First-principles data

Formula, Case, Method, Remark, Result
Si(100)-(2×1) passivated with one H per dimer atom (two per dimer), "etch step (*Si)2(*SiH)Si(OH) + H2O(g) → (*Si)2Si(OH)2 + *SiH2 (H2O breaking the Si-Si dimer bond), surface unit cell of 1.18 nm²", transition-state theory on r2SCAN+rVV10, this method missed its lab check on barriers, "log10 of the reaction rate per free site (s⁻¹) from the gas at 1 Torr and 25 °C -13.2; log10 of the reaction rate per free site (s⁻¹) from the gas at 1 Torr and 250 °C -6.5; log10 of the reaction rate per free site (s⁻¹) from the gas at 1 Torr and 600 °C -2.9; common logarithm of the elementary-step rate constant in s⁻¹ at 25 °C, referenced to the adsorbed state -10.0; common logarithm of the elementary-step rate constant in s⁻¹ at 250 °C, referenced to the adsorbed state -0.6; common logarithm of the elementary-step rate constant in s⁻¹ at 600 °C, referenced to the adsorbed state 4.4"
OH-functionalized amorphous SiO2 at 4.1 OH/nm², "etch step (*O)SiF3 + CH3F(g) → *OCH3 + SiF4(g) (CH3F breaking the last Si-O back bond; once the site has reacted with 2 HF), initial d(Si-F) = 1.56, 1.57, 1.57 Å and d(Si-O) = 1.60 Å at the reacting Si, 1.60 Å bond broken, cell area 1.45 nm²", transition-state theory on HSE06-D3(BJ)//r2SCAN+rVV10, "r2SCAN+rVV10 missed its lab check on barriers; one patch of a glass that a learned potential made; one site of one small amorphous model; the surface is metastable, as it has a lower form", log10 of the reaction rate per free site in s⁻¹ from the gas phase at 1 Torr and 25 °C -33.5; log10 of the reaction rate per free site in s⁻¹ from the gas phase at 1 Torr and 250 °C -18.4; log10 of the reaction rate per free site in s⁻¹ from the gas phase at 1 Torr and 600 °C -10.2; decadic logarithm of the barrier-crossing rate constant in s⁻¹ from the adsorbed state at 25 °C -28.4; decadic logarithm of the barrier-crossing rate constant in s⁻¹ from the adsorbed state at 250 °C -11.4; decadic logarithm of the barrier-crossing rate constant in s⁻¹ from the adsorbed state at 600 °C -2.3
otherwise H-covered Si(001)-2×1, "reaction Si2H6(g) → SiH3* + SiH3* (dissociative adsorption; SiH3 goes to the Ge atom and SiH3 to the Si atom) at neighbouring atoms of two dimers in one row (bare Si and bare Ge), 2.36 nm² cell", transition-state theory on r2SCAN+rVV10, this method missed its lab check on barriers, "log10 of the reaction rate per free site in s⁻¹ from the gas at 1 Torr and 400 °C 2.1; log10 of the reaction rate per free site in s⁻¹ from the gas at 1 Torr and 600 °C 2.1; log10 of the reaction rate per free site in s⁻¹ from the gas at 1 Torr and 800 °C 2.1; log10 of the reaction rate per free site in s⁻¹ from the gas at 1 Torr and 1000 °C 2.1; log k (base 10, s⁻¹) referenced to the adsorbed state, T = 400 °C 9.5; log k (base 10, s⁻¹) referenced to the adsorbed state, T = 600 °C 10.1"